According to r2SCAN, monoclinic Au5Sr4Zn2 (P2/m) has an electric field gradient Vzz at Zn of 6.25 ×10²¹ V/m², a Zn quadrupolar asymmetry parameter ηQ of 0.21, a magnitude of e²qQ/h at the Zn site of 18.4 MHz and a max. NQR freq. (Zn) of 5.48 MHz.
According to r2SCAN, LiAgCaCl4 (Imma) has an electric field gradient Vzz at Ca of -1.24 ×10²¹ V/m², a Ca quadrupolar asymmetry parameter ηQ of 0.42, a magnitude of e²qQ/h at the Ca site of 1.22 MHz and a max. NQR freq. (Ca) of 0.257 MHz.
At the r²SCAN+rVV10 level, monoclinic Ag2GeHgSTe3 (Cm) shows an electric field gradient Vzz at S of 12.8 ×10²¹ V/m², a S quadrupolar asymmetry parameter ηQ of 0.01, a magnitude of e²qQ/h at the S site of 21.5 MHz and a max. NQR freq. (S) of 10.7 MHz.
At the r²SCAN+rVV10 level, monoclinic Br8In2PbTh (P2/m) shows an electric field gradient Vzz at Pb of -20.8 ×10²¹ V/m², a Pb quadrupolar asymmetry parameter ηQ of 0.49, an electric field gradient Vzz at In of 7.20 ×10²¹ V/m², an In quadrupolar asymmetry parameter ηQ of 0.13, a magnitude of e²qQ/h at the In site of 134 MHz and a max. NQR freq. (In) of 22.4 MHz.
At the r2SCAN level, Ta2NbIr (P42/mmc) shows an electric field gradient Vzz at Ta of 11.8 ×10²¹ V/m², a Ta quadrupolar asymmetry parameter ηQ of 0.48, a magnitude of e²qQ/h at the Ta site of 907 MHz, a max. NQR freq. (Ta) of 190 MHz, an electric field gradient Vzz at Nb of 9.57 ×10²¹ V/m² and a Nb quadrupolar asymmetry parameter ηQ of 0.00.
According to r²SCAN+rVV10, Re3Te4Cl (P-1) has an electric field gradient Vzz at Cl of 18.1 ×10²¹ V/m², a Cl quadrupolar asymmetry parameter ηQ of 0.03, a magnitude of e²qQ/h at the Cl site of 35.8 MHz and a max. NQR freq. (Cl) of 17.9 MHz.
According to r²SCAN+rVV10, monoclinic C5H18Cl3N5O3RuS (P21) has an electric field gradient Vzz at Ru of -9.45 ×10²¹ V/m², a Ru quadrupolar asymmetry parameter ηQ of 0.90, a magnitude of e²qQ/h at the Ru site of 105 MHz, a max. NQR freq. (Ru) of 28.3 MHz, an electric field gradient Vzz at S of -9.91 ×10²¹ V/m² and a S quadrupolar asymmetry parameter ηQ of 0.07.
According to r2SCAN, Sc2ZnGa2 (C2/m) has an electric field gradient Vzz at Zn of 3.67 ×10²¹ V/m², a Zn quadrupolar asymmetry parameter ηQ of 0.43, a magnitude of e²qQ/h at the Zn site of 10.8 MHz and a max. NQR freq. (Zn) of 3.14 MHz.